First-principles data

[r²SCAN+rVV10] Bi8B27O36F9 (#1), non-spin-polarized: E_coh per atom = 6.11 eV atom⁻¹
[r²SCAN+rVV10] AuTeBr7 (P-1): E_coh per atom = 2.14 eV atom⁻¹
[DFT-r2SCAN] MgRu3B2 (#191): E_coh per atom = 5.65 eV atom⁻¹
[DFT-r2SCAN] Na4Ir5Pd3B8 (#3): E_coh per atom = 5.40 eV atom⁻¹, D(EF) = 0.229 per eV per atom